DFT results

BaSrZr2O6 (Pmma), 2 + 2 superlattice by LAK (remark: doubtful: it includes the strain energy of another functional's geometry) -> energy of formation -3.63 eV per atom
fcc calcium metal (Fm-3m, No. 225) by DFT-PBEsol -> lattice constant a 5.455 Å, density 1.640 g/cm³, mean distance to the nearest neighbour 3.857 Å, mean distance from Ca to its 12 nearest neighbours 3.857 Å [expt.: a = 5.56 Å (α, fcc, 298 K), density = 1.57 g/cm³ (alpha, fcc)]
moly disulfide, free-standing 2D crystal, two layers, turned 180°, S over Mo by DFT (LDA) -> ionization potential 5.65 eV
PtPdGe2 (Pmc21, No. 26) by SCAN (remark: doubtful: it includes the strain energy of another functional's geometry) -> energy of formation -0.56 eV per atom